Crystal & Space group & Functional & Bulk modulus [GPa] \\
\hline
Cu$_{2}$ZrP$_{2}$ & P-3m1 & r²SCAN & 139 \\